Calculated properties

At the B3LYP level, MoW3S5Se3 in P3m1, No. 156 (+0.8% uniaxial deformation along [11-20]) shows a calculated E_g (direct) of 1.854 eV. According to DFT-HSE06, Al2SiTe in I-42d, No. 122 ([001]–[100] shear strain: +2.25%) has a calculated E_g (direct) of 1.552 eV, an E_strain of 1.709 meV atom⁻¹ and a shear stress of 0.924 GPa. At the DFT-HSE06 level, GaInBP3 in P6_3mc, No. 186 ((0001) plane strained biaxially by -2%) shows a calculated E_g (direct) of 0.769 eV, an E_strain of 9.237 meV atom⁻¹ and an average in-plane stress (tensile positive) of -4.034 GPa. According to DFT-r2SCAN, SrGeP2O8 in C2/m, No. 12 ([010] axis strained by +1%, remaining dimensions unchanged) has a calculated E_g (direct) of 5.322 eV.